- O vacancy with added S near the amorphous Al2O3/amorphous InGa3Zn2O8 interface, 0.7 Å into the a-Al2O3 from interface 1: HISS (remark: one site in one model; shallow levels aren't counted; includes a wider rearrangement of the stack; its depth differs with its charge) preferred charge state for a Fermi level at the valence band top of amorphous InGa3Zn2O8 4 e, stable charge state at the CBM of amorphous InGa3Zn2O8 0.00 e
- O vacancy with added N near the amorphous HfO2/amorphous InGa3Zn2O8 interface, 0.2 Å into the a-HfO2 from interface 1: TASK (remark: one site in one model; shallow levels aren't counted; the passivant doesn't stay bonded at the defect; includes a wider rearrangement of the stack) preferred charge state for a Fermi level at the valence band top of amorphous InGa3Zn2O8 4 e, stable charge state at the CBM of amorphous InGa3Zn2O8 -1 e